Calculated properties

formula, space group, system, functional, remark, axial ⁹¹Zr hyperfine coupling b (A∥ = a + 2b) [MHz]
monoclinic ZrO2, P21/c, "Nb on Zr's site next to Sc on Zr's site, charge -1, spin 1/2, about C1 symmetry, nucleus: Zr with 7 O at 2.04 to 2.29 Å, 3.41 Å from the atom with the most spin", r2SCAN on HSE06 geometries, hardly checked against measurements for such a metal; the isotropic part lacks core polarization; in a test radical the isotropic part was over 25% off the all-electron value, 0.70